Calculated properties

Compound  Symmetry  Case  Functional  Transition level (0/2−) above E_v [eV]  Transition level (0/2−) below E_c [eV]
Be4Te3Se  P-4m2  interstitial Se  HSE  2.39  0.24